First-principles data

orthorhombic Mo2C by DFT (PBE) → DOS within ~0.4 eV of EF 0.552 states/eV per atom
AlNb3C2 in P6_3/mmc by DFT (PBE) → DOS within ~0.4 eV of EF 0.299 states/eV per atom